According to DFT-r2SCAN, the fluorine–vacancy complex (F_O–V_Ti) in tetragonal SrTiO3 (charge -3, on the O site with 2 Ti at 1.96 Å and 4 Sr at 2.67 to 2.85 Å, atom: Sr with 1 F at 2.54 Å and 11 O at 2.63 to 3.01 Å, 2.5 Å from the defect) has a ground-state Bader charge of Sr of 1.63 e and a shift in the QTAIM atomic charge of Sr from its value in the defect-free crystal of 0.00 e.

According to DFT-r2SCAN, N_O point defect close to the interface of amorphous HfO2 on amorphous InGa3Zn2O8 (1.9 Å from interface 1 in a-HfO2, coordinated by 3 Hf and 1 Zn) (remark: one site in one model; includes a wider rearrangement of the stack; not converged with the cell's size; the same calculation in HSE06 missed its lab check) has a +5/+4 CTL referenced to the VBM of amorphous InGa3Zn2O8 of 1.08 eV.